First-principles data

- Al5CuTi4 in P3m1, neutral vacancy on the Ti sublattice (V_{Ti}) (site 4 of 4), supercell of 40 atoms: HSE06 average DOS within approximately ±0.4 eV of the Fermi level 0.463 states/eV per atom
- ZrSeTe in C2/m: r²SCAN average DOS within approximately ±0.2 eV of the Fermi level 0.078 states/eV per atom
- V7Ru in I4/mmm, (100) surface, 10.5 Å film: AM05 E_vac − EF 4.28 eV
- Ag2V3 in I4/mmm, (110) slab, 8.5 Å thick: HSE06 calculated energy band gap 0.00 eV
- B1 lead monosulfide, neutral Cu in an interstitial position (Cu_{i}), supercell of 32 atoms: PBEsol calculated energy separation between the highest filled and lowest empty states 0.000 eV
- Bi2AuSb in R-3m, (10-10) slab, 6.2 Å thick: LDA average DOS within approximately ±0.2 eV of the Fermi level 0.368 states/eV per atom
- SnPt4 in I4/m, (110) slab, 8.9 Å thick: PET-OMat-S (machine-learned potential) surface energy γ 1.46 J m⁻²
- RuCuBr6 in C2/m: r2SCAN+D3(BJ) unit cell dimension a 6.580 Å, b 10.91 Å, c-axis lattice parameter 6.599 Å, mass density 4.927 g/cc, average nearest-neighbor distance 2.419 Å, conventional unit-cell parameter β 113.6 °
- YCu4P2 in P42/mnm, (001) surface, 3.7 Å film: r2SCAN+SOC calculated energy band gap 0.00 eV
- AlMo2 in P-3m1, neutral vacancy on the Mo sublattice (V_{Mo}), 27-atom simulation cell, Al-rich chemical potentials: r²SCAN formation energy 2.02 eV
- Bi2CdBa2 in Cmc21, (100) slab, 10.0 Å thick: vdW-DF3-opt2 (remark: doubtful: it includes the strain energy of another functional's geometry) surface energy γ 0.68 J m⁻²
- TiWCu in P4/nmm, (100) surface, 7.8 Å film: vdW-DF average DOS within approximately ±0.2 eV of the Fermi level 0.985 states/eV per atom
- Ti3HfAs2P2 in P3m1: r2SCAN+rVV10+SOC calculated energy band gap 0.00 eV
- LiHAlPO5 in P-1, neutral vacancy on the Al sublattice (V_{Al}) (site 2 of 2), supercell of 36 atoms: r²SCAN calculated maximum gap around the Fermi energy 6.048 eV, calculated energy separation between the highest filled and lowest empty states 0.000 eV
- Cu2Ru3O8 in C2/m, (100) surface, 4.7 Å film: r2SCAN+rVV10 (remark: doubtful) calculated energy band gap 0.00 eV
- Ba2NaO6At in Fm-3m: r²SCAN formation energy per atom -1.95 eV/atom
- Pb2FeLiO6 in R3, neutral Li-on-Pb antisite defect (Li_{Pb}) (site 1 of 2), pure-element reservoirs, 40-atom supercell: AM05 (remark: doubtful: it includes the strain energy of another functional's geometry) formation energy -5.06 eV
- NbMoCr2C2 in P4mm: PBEsol average DOS within approximately ±0.2 eV of the Fermi level 0.687 states/eV per atom, VRH shear modulus G 160.8 GPa, E_VRH 407.0 GPa, C11 472.5 GPa, C12 223.0 GPa, C13 173.7 GPa
- Co5Ni2Ge4 in P3m1, neutral Co-on-Ni antisite (14-fold site), 33-atom cell, from the pure elements: PBEsol formation energy 0.30 eV
- Sn4Pb4Te5Se3 in Cm: rev-vdW-DF2 (remark: doubtful: the cell and its end members may not have kept one structure) alloy formation enthalpy from the P21/m parent compounds PbSnSe2 and PbSnTe2 38.44 meV atom⁻¹
- Zn3Cu3Au2 in Pmmm, neutral Zn-on-Au antisite defect (Zn_{Au}), supercell of 32 atoms: r²SCAN average outward relaxation of the first-neighbor shell around the defect -0.039 Å, largest atomic shift in the host crystal 0.056 Å
- Pb2SeTe in Pmn21: SevenNet-l3i5 (machine-learned potential) volume per atom 32.9 Å³/atom
- CoIrSc2 in Fm-3m, (110) slab, 8.9 Å thick: r²SCAN calculated energy band gap 0.00 eV
- B1 indium monoarsenide: r²SCAN unit cell dimension a 5.683 Å, mass density 6.866 g/cc, average nearest-neighbor distance 2.842 Å, shortest nearest-neighbor distance 2.842 Å; vs measured: InAs (F-43m): density 5.66 g/cm³ (300 K)